Computed values

Formula, Case, Theory, Remark, Net s spin on the atom (in its PAW sphere) [electrons], Net p spin on the atom (in its PAW sphere) [electrons]
amorphous InGaZnO4 (cooled at 270 K/ps), "O atom (neighbours Zn at 1.92 Å (which has 3 O), Zn at 1.93 Å (4 O), Zn at 1.94 Å (5 O), Zn at 2.19 Å (5 O); 3.39 Å from the defect) at an O vacancy (charge +1; the missing O was bonded to 1 In, 1 Ga and 2 Zn; nearest metals Ga at 1.6 Å, Zn at 2.1 Å, In at 2.3 Å, Zn at 2.7 Å and Ga at 3.4 Å)", r2SCAN, a learned potential made the glass; the structure isn't a minimum in HSE06; this form is never the stable one in HSE06, 0.003, 0.051